[r2SCAN] Tl2EuP4O12 [I-4, #82]: mean Bader charge (Tl) = 0.84 e, mean Bader charge (Eu) = 1.74 e, mean Bader charge (P) = 3.85 e, mean Bader charge (O) = -1.57 e
[r2SCAN] V6MnIn [Pm-3, #200]: nearest neighbours (V–V) = 2.28 Å, nearest neighbours (V–Mn) = 2.67 Å, nearest neighbours (V–In) = 2.73 Å
[r2SCAN] LaPd2BiAs [P4/nmm, #129]: colour CIELAB (L*) = 75, colour CIELAB (a*) = -4, colour CIELAB (b*) = 3, colour CIELAB (C*) = 5
[r2SCAN] Ti2Cr4Zn3C3 [C2/c]: states at the Fermi level per eV per atom of its element (Ti 3d) = 0.33, states at the Fermi level per eV per atom of its element (Cr 3d) = 0.48, states at the Fermi level per eV per atom of its element (Zn 3d) = 0.011, states at the Fermi level per eV per atom of its element (C 2p) = 0.067
[r2SCAN] LaCuSn [F-43m, #216]: interband ε2 (0.5 eV) = 15, interband ε2 (0.75 eV) = 21, interband ε2 (1 eV) = 22, interband ε2 (1.25 eV) = 22, interband ε2 (1.5 eV) = 20, interband ε2 (2 eV) = 17
[r2SCAN] Heusler ScPd2In: mean Bader basin volume (Sc) = 10.5 Å³, mean Bader basin volume (Pd) = 20.7 Å³, mean Bader basin volume (In) = 17.7 Å³
[r2SCAN] Y6MgPd2 [Immm, #71]: magnetisation = 0.014 T, spin polarisation at Fermi level = -14 %
[HSE06] ZnIn2SnO6 [R3]: calculated least direct gap = 3.01 eV, calculated band gap with spin-orbit coupling = 2.97 eV, calculated least direct gap with spin-orbit coupling = 3.00 eV
[r2SCAN+rVV10 shifted to the HSE06 gap] Ca4Te3S [P2/c, #13]: refractive index at long wavelengths = 2.38, electronic permittivity = 5.67, refractive index at 589 nm = 2.54, birefringence at long wavelengths = 0.004, birefringence at 589 nm = 0.002, onset of direct absorption at 1 per μm = 3.25 eV
[r2SCAN] CsNb6S8 [P-3, #147]: unscreened plasma energy of free electrons = 2.19 eV, least unscreened plasma energy over polarisations = 0.51 eV, lowest plasmon = 0.89 eV, interband onset = 0.31 eV, width of clear window above plasmon = 0.00 eV, sunlight absorbed by an opaque piece = 58 %
[r2SCAN] Nb5Ru6Cu [Immm, #71]: field gradient Vzz (Cu) = 0.14 ×10²¹ V/m², field gradient's asymmetry (Cu) = 0.90, quadrupole coupling size (Cu) = 0.725 MHz, highest NQR line (Cu) = 0.408 MHz
[r2SCAN] Mn5Sb [Cmmm]: electrons per atom (filled shells, Mn 3d) = 5.7, band centre from the Fermi level (filled shells, Mn 3d) = -3.09 eV, electrons per atom (filled shells, Sb 5s) = 1.7, band centre from the Fermi level (filled shells, Sb 5s) = -10.61 eV, electrons per atom (filled shells, Sb 5p) = 4.1, band centre from the Fermi level (filled shells, Sb 5p) = -4.37 eV
[r2SCAN] LaPd2Cu3 [Cmmm, #65]: quadrupole coupling size (Pd) = 188 MHz, highest NQR line (Pd) = 52.2 MHz
[r2SCAN] YMg5Pd [Cmcm, #63]: states at the Fermi level per eV per atom of its element (Y 4d) = 0.94, states at the Fermi level per eV per atom of its element (Pd 4d) = 0.095
[HSE06] NaLa6OsI12 [R-3]: sizes of the largest moments within atomic spheres (Os) = 0.19 μB, sizes of the largest moments within atomic spheres (La) = 0.14 μB
[r2SCAN] LaFe2GeN [Cmcm, #63]: volume = 15.5 Å³/atom